LiNaTa2S6 in Amm2 / DFT (PBEsol) / E_f: -0.85 eV/atom
In3Al2P5 in R3m / PET-OMat-S (machine-learned potential) / E_f: -0.36 eV/atom
ScCoC in P42/mmc, magnetic ordering: ferromagnetic / r2SCAN-L (remark: doubtful: it includes the strain energy of another functional's geometry) / E_f: -0.45 eV/atom
Ba2Al2O5 in P4/mmm / MACE-MPA-0 (machine-learned potential) / E_f: -2.87 eV/atom
V6CuTeSe in P-6 / r2SCAN+SOC / E_f: -0.02 eV/atom
TaVGe in Imma / DFT (PBEsol) / E_f: -0.30 eV/atom
Ag3Cu2NiSn2 in R3m / PET-OMat-S (machine-learned potential) / E_f: 0.04 eV/atom
Ca4MgSe5 in R-3m / r2SCAN meta-GGA / E_f: -2.13 eV/atom
Sn3SSe5 in Cm / rev-vdW-DF2 / E_f: -0.37 eV/atom
In2Ga3AlAs6 in P1 / PET-OMat-S (machine-learned potential) / E_f: -0.31 eV/atom
ordered Sn0.1875Ge0.75Si0.0625 in P3m1 / SCAN+rVV10 / E_f: 0.07 eV/atom
Ag6TaNbS8 in P-4m2 / DFT (PBEsol) / E_f: -0.48 eV/atom
Ni2CoAl4 in R-3m / r2SCAN meta-GGA / E_f: -0.16 eV/atom
Ti3CoS6 in R3, R3 order with 55% unlike pairs / DFT (PBEsol) / E_f: -1.19 eV/atom
AuCu2Al in F-43m / DFT-LDA (remark: doubtful: it includes the strain energy of another functional's geometry) / E_f: -0.23 eV/atom
La2Bi2O4I3Br in I4mm / MACE-MPA-0+D3(BJ) (machine-learned potential) / E_f: -2.23 eV/atom